Within TASK, cesium lead bromide (CsPbBr3) (P4/mbm, #127) (uniaxial strain ε = -2% along [100]) is found to have a calculated band gap of 3.2 eV.

FePt9W2 (P4/mmm, #123) was studied in LDA, where its calculated band gap equals 0.0 eV.

Within r2SCAN+rVV10, HfPt2Se5Te (P3m1, #156) (under biaxial strain of +1.5% in the (0001) plane, other dimensions fixed) (remark: doubtful: the gap is so narrow that the bands may be crossed or inverted) is found to have a calculated band gap of 0.0 eV.

silver metasilicate (Ag2SiO3) (P2_12_12_1, #19) (under biaxial strain of -0.75% in the (001) plane) was studied in r2SCAN, where its calculated band gap equals 1.0 eV.

ordered FeCoSi0.25Ge0.75 (Cc, #9) was studied in HSE06, where its calculated band gap equals 0.0 eV.

Ag2BaSn3 (P6/mmm, #191) was studied in HSE06, where its calculated band gap equals 0.0 eV.

Within GW (G0W0 from PBEsol), B2PAs (R3m) (-1.2% biaxial strain in the (10-10) plane) is found to have a calculated band gap of 1.6 eV.

ordered In0.6Al0.3Ga0.1P (Pm, #6) (under biaxial strain of -4.5% in the (100) plane, other dimensions fixed) was studied in PBEsol, where its calculated band gap equals 0.8 eV.

Cu2Ni5 (Immm, #71) was studied in HSE06, where its calculated band gap equals 0.0 eV.

RbCrVCl6 (P-31c) (+1.5% biaxial strain in the (0001) plane, other dimensions held) was studied in WC, where its calculated band gap equals 0.5 eV.

Within HSE06, Al2Pd (Fm-3m, #225) is found to have a calculated band gap of 0.0 eV.

Within LDA, Hf2Sn3S4Se6 (P3m1) (+1.5% biaxial strain in the (0001) plane) is found to have a calculated band gap of 0.4 eV.

H11Na2O8P (Pmn2_1, #31) was studied in HSE06+D3(BJ), where its calculated band gap equals 7.2 eV.

Within r2SCAN+D3(BJ), As2Br2SeTe (Pm, #6) is found to have a calculated band gap of 1.0 eV.

C6N6O3 (P2_1/c, #14) (at a pressure of 4 GPa) was studied in rVV10, where its calculated band gap equals 3.3 eV.

Within r2SCAN, MoO8V2 (C2/m, #12) (at a pressure of 2 GPa) (remark: doubtful: the gap is so narrow that the bands may be crossed or inverted) is found to have a calculated band gap of 0.1 eV.

Mg3MoN4 (Pmn2_1, #31) (under biaxial strain of +1.5% in the (010) plane) was studied in PBEsol, where its calculated band gap equals 3.0 eV.

Within PBEsol, Al2SSe2 (Cc, #9) (uniaxial strain ε = +1% along [001]) is found to have a calculated band gap of 2.5 eV.

Pd3Fe7 (C2/m) (spins ferromagnetic) was studied in r2SCAN, where its calculated band gap equals 0.0 eV.

Within HSE06, GeNY3 (Pm-3m, #221) is found to have a calculated band gap of 0.0 eV.

HfTaNb (P3m1) was studied in sX-LDA, where its calculated band gap equals 0.0 eV.

C8H6N2O2Se4 (P-1) (+1.6% biaxial strain in the (100) plane) was studied in rVV10, where its calculated band gap equals 0.4 eV.

Within HSE06, Hf2Mo3N6Zr (P-62m, #189) is found to have a calculated band gap of 0.0 eV.

Al4Mn3PdY2 (P-4m2, #115) was studied in HSE06, where its calculated band gap equals 0.0 eV.